r2SCAN predicts that monoclinic MnSb2S4 in C2/m (-0.75% biaxial strain in the (001) plane) has a net spin moment of 0.71 μ_B/atom.
GW (G₀W₀@PBE) gives W2SSe3 in P3m1 a calculated minimum direct energy gap of 1.744 eV.
PBE+U gives CsKCo2F8 in P4/nmm a ΔE$_f$ of -2.56 eV atom⁻¹.
PBE gives In5Ga3O12 in P1 (+1% biaxial strain in the (001) plane) (remark: doubtful) a hole effective mass m$_h$* harmonically averaged over directions of 3.175 m0.
PBEsol predicts that a sheet of ordered WSe$_{0.5}$Te$_{1.5}$ (+1.5% in-plane biaxial strain) has a ⟨d$_{NN}$⟩ of 2.687 angstrom, a height difference Δz between the highest and lowest atoms of 4.128 angstrom, a smallest first-neighbour distance of tellurium of 2.694 angstrom and a longest Te bond length in the first coordination shell of 2.799 angstrom.
PBE gives ClCu$_6$HS$_2$ in C2, monoclinic an average volume per atom of 14.7 A^3/atom.
r2SCAN gives O$_4$TaY in Cmmm, orthorhombic a hole effective mass m$_h$* harmonically averaged over directions of 2.298 m0.
PBEsol gives NNbTa in P4/nmm, tetragonal ((110) in-plane biaxial strain of +1%) a lattice strain perpendicular to the (110) planes of -0.722 %.
PBE+U predicts that V2Cr2O5F7 in C2 has an average volume per atom of 12.8 A^3/atom.
GFN1-xTB (tight binding) predicts that In7P6As in Imm2 (-1% uniaxial strain along [001]) has a strain-induced change in total energy of 0.366 meV per atom and a longitudinal stress in uniaxial tension (+) or compression (−) of -0.435 GPa.
PBE gives wurtzite SiGe in P63mc a wavenumber of the lowest-lying optical phonon at the Brillouin zone centre (negative if imaginary) of 67.61 cm⁻¹.
rev-vdW-DF2 gives AlAs$_2$B$_3$N$_2$ in Pmm2, orthorhombic (at 2 GPa) an average volume per atom of 13.1 A^3/atom.
Measurements on unstrained NiSi (Pnma) find a density of 5.93 g/cm³. PBE predicts that B20 NiSi in P213 (+1.5% uniaxial strain along [110]) has a mass density of 6.225 g/cc, a ⟨d$_{NN}$⟩ of 2.369 angstrom, a smallest first-neighbour distance of silicon of 2.359 angstrom, a longest Si bond length in the first coordination shell of 2.467 angstrom and a mean lateral strain ε$_{lat}$ of -0.551 %.
PBEsol gives Co$_3$La$_4$O$_{10}$ in I4/mmm, tetragonal (remark: doubtful) a net spin moment of 0.22 μ_B/atom.
r2SCAN predicts that a sheet of BrINi has a net spin moment of 0.67 μ_B/atom.
PBEsol predicts that MnFeCoPd in P4mm has a ΔE$_f$ of 0.09 eV atom⁻¹.